* enol Hacac on the unpassivated tungsten (110) surface, intact molecule, surface coverage 0.88 nm^-2: rev-vdW-DF2 shortest bond from adsorbate O to surface W 2.03 Å